Calculated properties

HSE06 predicts that a (001)-oriented slab of lead sesquioxide (Pb2O3) (with a thickness of about 9 Å) has an ionization potential of 5.65 eV. PBEsol predicts that the (111) surface of Rb2ReCl6 in Fm-3m (11.5 Å film) (remark: not the ground state) has an ionization potential of 5.19 eV.